Simulation summary

a (001)-oriented Nb2Te surface (P4/nmm, tetragonal) was studied in the study of adsorption in HSE06+D4 (starting from r²SCAN's structures), where its ΔE_ads of H (HSE06-D4) equals 0.08 eV, its ΔE_ads of N (HSE06-D4) equals 1.02 eV and its ΔE_H* − ΔE_N* at the HSE06-D4 level equals -0.94 eV.

a (20-1)-oriented SrAlTaO5 surface (C2/c, monoclinic) was studied in r2SCAN, where its surface energy per unit area equals 1.2 J m-2.